Computed values

Calculations on the (001) surface plane of Ce₂Ni₅C₃ in P4/mbm with DFT (r2SCAN) (remark: on the Ni4C3 side of (001), next to Ni) yield a dissociation barrier of adsorbed H₂ (r2SCAN) of 0.01 eV, a r2SCAN dissociative adsorption energy of H₂ (adjacent fragments) of -0.40 eV and a r2SCAN transition-state energy for H₂ dissociation of -0.16 eV.
With r2SCAN+rVV10, we obtain for YInTe2 in R-3m a formation energy per atom of -1.14 eV atom⁻¹.